First-principles data

r2SCAN gives MoNi4Pt3 (space group Immm, orthorhombic) a mean Bader basin volume (Mo) of 12.1 Å³, a mean Bader basin volume (Ni) of 10.6 Å³ and a mean Bader basin volume (Pt) of 16.6 Å³.
r2SCAN gives CrB-type HfAl (space group Cmcm, orthorhombic) a states at Fermi level with spin-orbit coupling of 0.52 per eV per atom and a cohesive energy with spin-orbit coupling of 5.26 eV/atom.